DFT results

compound, symmetry, case, method, lattice thermal conductivity κ_L in the a direction [W/(m·K)], phonon thermal conductivity along b [W/(m·K)], phonon thermal conductivity parallel to c [W/(m·K)]
YZnAsO, P4/nmm, at 300 K, r²SCAN, 6.5, 6.5, 3.0